## Ga-Zn-O in the amorphous phase (Ga:Zn at. ratio 2:1), O atom (bonded to 4 Ga; 2.57 Å from the defect) at interstitial H (charge -1; as H on metal; nearest metals Ga at 1.7 Å, Ga at 1.8 Å, Zn at 2.7 Å, Zn at 3.0 Å and Ga at 3.1 Å)
r2SCAN results
remark: not checked against measurements; a learned potential made the glass; usually not the lowest form at this charge; without the cell's charged background, about 0.2 eV higher per unit of positive charge; with the core hole its sign may differ
O 1s BE shift (initial state only) vs. mean O BE of the defect-free film: -0.42 eV
initial-state O 1s core-level shift (CLS) from the same atom's binding energy in the pristine structure: -0.07 eV

## In-Ga-Zn oxide (amorphous, 2:1:3 metal atomic ratio), O atom (bonded to 3 In and 1 Zn; 2.61 Å from the defect) at an O vacancy holding two H (charge 0; as two H on metals; the missing O was bonded to 4 In; nearest metals In at 2.2 Å, In at 2.3 Å, In at 2.4 Å, In at 2.8 Å and Zn at 3.0 Å)
r2SCAN results
remark: not checked against measurements; a learned potential made the glass; with the core hole its sign may differ
O 1s BE shift (initial state only) vs. mean O BE of the defect-free film: 0.32 eV
initial-state O 1s core-level shift (CLS) from the same atom's binding energy in the pristine structure: 0.13 eV

## In-Ga-Zn oxide (amorphous, 1:4:1 metal atomic ratio), O atom (bonded to 2 Ga and 2 Zn; 2.82 Å from the defect) at an O vacancy (charge 0; the missing O was bonded to 2 Ga and 1 Zn; nearest metals Ga at 1.5 Å, Ga at 1.6 Å, Zn at 2.2 Å, Zn at 3.6 Å and Zn at 3.6 Å)
r2SCAN results
remark: not checked against measurements; a learned potential made the glass; with the core hole its sign may differ
O 1s BE shift (initial state only) vs. mean O BE of the defect-free film: 0.38 eV
initial-state O 1s core-level shift (CLS) from the same atom's binding energy in the pristine structure: 0.31 eV

## In-Ga-Zn oxide (amorphous, 2:1:2 metal atomic ratio), O atom (bonded to 2 In and 2 Zn; 2.57 Å from the defect) at interstitial H (charge +1; as a hydroxyl; nearest metals Zn at 2.4 Å, In at 2.7 Å, In at 2.7 Å, In at 2.8 Å and Zn at 2.9 Å)
r2SCAN results
remark: not checked against measurements; a learned potential made the glass; without the cell's charged background, about 0.2 eV higher per unit of positive charge; with the core hole its sign may differ
O 1s BE shift (initial state only) vs. mean O BE of the defect-free film: -0.29 eV
initial-state O 1s core-level shift (CLS) from the same atom's binding energy in the pristine structure: -0.19 eV

## In-Zn-O in the amorphous phase (In:Zn at. ratio 5:1), O atom (bonded to 3 In and 1 Zn; 2.65 Å from the defect) at an O vacancy with one H 4.1 Å away (charge +1; as H on metal; the missing O was bonded to 4 In; the metals nearest to the vacant site are In at 2.2 Å, In at 2.3 Å, In at 2.5 Å, In at 2.7 Å and Zn at 2.9 Å)
r2SCAN results
remark: not checked against measurements; a learned potential made the glass; without the cell's charged background, about 0.2 eV higher per unit of positive charge; with the core hole its sign may differ
O 1s BE shift (initial state only) vs. mean O BE of the defect-free film: 0.11 eV
initial-state O 1s core-level shift (CLS) from the same atom's binding energy in the pristine structure: -0.08 eV

## In-Ga-Zn oxide (amorphous, 5:1:6 metal atomic ratio), O atom (bonded to 2 In and 1 Zn; 3.51 Å from the defect) at an O vacancy (charge 0; the missing O was bonded to 4 Zn; nearest metals Zn at 1.5 Å, Zn at 1.6 Å, Zn at 1.7 Å, Zn at 2.9 Å and Zn at 3.2 Å)
r2SCAN results
remark: not checked against measurements; a learned potential made the glass; with the core hole its sign may differ
O 1s BE shift (initial state only) vs. mean O BE of the defect-free film: -0.08 eV
initial-state O 1s core-level shift (CLS) from the same atom's binding energy in the pristine structure: -0.04 eV

## Ga-Zn-O in the amorphous phase (Ga:Zn at. ratio 1:1), O atom (bonded to 2 Ga and 2 Zn; to 2 Ga and 1 Zn without the defect; 3.38 Å from the defect) at an O vacancy (charge +2; the missing O was bonded to 1 Ga and 2 Zn; nearest metals Zn at 1.9 Å, Ga at 2.4 Å, Zn at 2.4 Å, Ga at 2.7 Å and Zn at 2.8 Å)
r2SCAN results
remark: not checked against measurements; a learned potential made the glass; without the cell's charged background, about 0.2 eV higher per unit of positive charge; with the core hole its sign may differ
O 1s BE shift (initial state only) vs. mean O BE of the defect-free film: 0.24 eV
initial-state O 1s core-level shift (CLS) from the same atom's binding energy in the pristine structure: 0.03 eV

## amorphous Ga-Zn oxide (Ga:Zn = 5:1), O atom (bonded to 2 Ga and 1 Zn; to 3 Ga and 1 Zn without the defect; 2.91 Å from the defect) at an O vacancy (charge 0; the missing O was bonded to 2 Ga and 1 Zn; nearest metals Zn at 1.6 Å, Ga at 1.7 Å, Ga at 1.7 Å, Ga at 3.2 Å and Ga at 3.7 Å)
r2SCAN results
remark: not checked against measurements; a learned potential made the glass; with the core hole its sign may differ
O 1s BE shift (initial state only) vs. mean O BE of the defect-free film: -0.29 eV
initial-state O 1s core-level shift (CLS) from the same atom's binding energy in the pristine structure: -0.24 eV

## In-Ga-Zn oxide (amorphous, 1:3:2 metal atomic ratio), O atom (bonded to 2 Ga and 1 Zn; 3.09 Å from the defect) at an O vacancy with one H 3.9 Å away (charge -1; as H on metal; the missing O was bonded to 1 Ga and 3 Zn; the metals nearest to the vacant site are Ga at 1.6 Å, Zn at 1.6 Å, Ga at 2.0 Å, Ga at 3.2 Å and Ga at 3.3 Å)
r2SCAN results
remark: not checked against measurements; a learned potential made the glass; it may ionize in a larger cell; metals trap two of the electrons, and in HSE06 such forms are almost never as stable as charge +1; without the cell's charged background, about 0.2 eV higher per unit of positive charge; with the core hole its sign may differ
O 1s BE shift (initial state only) vs. mean O BE of the defect-free film: -0.39 eV
initial-state O 1s core-level shift (CLS) from the same atom's binding energy in the pristine structure: -0.27 eV

## amorphous Ga2O3 (a-Ga2O3), O atom (bonded to 3 Ga; 2.86 Å from the defect) at an O vacancy (charge 0; the missing O was bonded to 3 Ga; nearest metals Ga at 1.6 Å, Ga at 1.7 Å, Ga at 1.8 Å, Ga at 3.2 Å and Ga at 3.4 Å)
r2SCAN results
remark: not checked against measurements; a learned potential made the glass; with the core hole its sign may differ
O 1s BE shift (initial state only) vs. mean O BE of the defect-free film: -0.49 eV
initial-state O 1s core-level shift (CLS) from the same atom's binding energy in the pristine structure: 0.05 eV

## In-Ga-Zn oxide (amorphous, 3:1:1 metal atomic ratio), O atom (bonded to 3 In and 1 Zn; 3.14 Å from the defect) at an O vacancy (charge +2; the missing O was bonded to 2 In and 1 Ga; nearest metals Ga at 1.8 Å, In at 2.0 Å, In at 2.5 Å, In at 3.4 Å and Zn at 3.5 Å)
r2SCAN results
remark: not checked against measurements; a learned potential made the glass; includes a lasting rearrangement of the glass; without the cell's charged background, about 0.2 eV higher per unit of positive charge; with the core hole its sign may differ
O 1s BE shift (initial state only) vs. mean O BE of the defect-free film: 0.07 eV
initial-state O 1s core-level shift (CLS) from the same atom's binding energy in the pristine structure: 0.12 eV

## amorphous In2O3 (a-In2O3), O atom (bonded to 3 In; 2.89 Å from the defect) at interstitial H (charge -1; as a hydroxyl; nearest metals In at 2.6 Å, In at 2.7 Å, In at 2.7 Å, In at 2.9 Å and In at 3.5 Å)
r2SCAN results
remark: not checked against measurements; a learned potential made the glass; it may ionize in a larger cell; metals trap two of the electrons, and in HSE06 such forms are almost never as stable as charge +1; includes a lasting rearrangement of the glass; without the cell's charged background, about 0.2 eV higher per unit of positive charge; with the core hole its sign may differ
O 1s BE shift (initial state only) vs. mean O BE of the defect-free film: -0.48 eV
initial-state O 1s core-level shift (CLS) from the same atom's binding energy in the pristine structure: 0.04 eV

## In-Ga-Zn oxide (amorphous, 2:3:1 metal atomic ratio), O atom (bonded to 1 In, 2 Ga and 1 Zn; 3.92 Å from the defect) at an O vacancy with one H 6.0 Å away (charge -1; as H on metal; the missing O was bonded to 1 In and 2 Ga; the metals nearest to the vacant site are In at 2.0 Å, Zn at 2.3 Å, Ga at 2.5 Å, Ga at 3.0 Å and In at 3.1 Å)
r2SCAN results
remark: not checked against measurements; a learned potential made the glass; it may ionize in a larger cell; metals trap two of the electrons, and in HSE06 such forms are almost never as stable as charge +1; without the cell's charged background, about 0.2 eV higher per unit of positive charge; with the core hole its sign may differ
O 1s BE shift (initial state only) vs. mean O BE of the defect-free film: -0.41 eV
initial-state O 1s core-level shift (CLS) from the same atom's binding energy in the pristine structure: 0.22 eV

## amorphous In-Ga-Zn oxide (In:Ga:Zn = 1:3:6), O atom (bonded to 1 Ga and 2 Zn; to 1 Ga and 3 Zn without the defect; 3.24 Å from the defect) at an O vacancy (charge +2; the missing O was bonded to 4 Zn; nearest metals Zn at 2.4 Å, Zn at 2.8 Å, Zn at 3.0 Å, Zn at 3.1 Å and Ga at 3.6 Å)
r2SCAN results
remark: not checked against measurements; a learned potential made the glass; includes a lasting rearrangement of the glass; without the cell's charged background, about 0.2 eV higher per unit of positive charge; with the core hole its sign may differ
O 1s BE shift (initial state only) vs. mean O BE of the defect-free film: 0.60 eV
initial-state O 1s core-level shift (CLS) from the same atom's binding energy in the pristine structure: -0.13 eV

## amorphous In-Zn oxide (In:Zn = 1:5), O atom (bonded to 1 In and 3 Zn; 3.22 Å from the defect) at an O vacancy (charge 0; the missing O was bonded to 1 In and 3 Zn; nearest metals Zn at 1.7 Å, Zn at 1.7 Å, Zn at 1.7 Å, In at 2.5 Å and In at 3.4 Å)
r2SCAN results
remark: not checked against measurements; a learned potential made the glass; with the core hole its sign may differ
O 1s BE shift (initial state only) vs. mean O BE of the defect-free film: 0.04 eV
initial-state O 1s core-level shift (CLS) from the same atom's binding energy in the pristine structure: 0.04 eV

## In-Ga-O in the amorphous phase (In:Ga at. ratio 2:1), O atom (bonded to 3 In and 1 Ga; 3.02 Å from the defect) at interstitial H (charge -1; as a hydroxyl; nearest metals In at 2.4 Å, In at 2.5 Å, In at 2.5 Å, In at 2.9 Å and Ga at 3.2 Å)
r2SCAN results
remark: not checked against measurements; a learned potential made the glass; it may ionize in a larger cell; metals trap two of the electrons, and in HSE06 such forms are almost never as stable as charge +1; includes a lasting rearrangement of the glass; without the cell's charged background, about 0.2 eV higher per unit of positive charge; with the core hole its sign may differ
O 1s BE shift (initial state only) vs. mean O BE of the defect-free film: 0.35 eV
initial-state O 1s core-level shift (CLS) from the same atom's binding energy in the pristine structure: -0.07 eV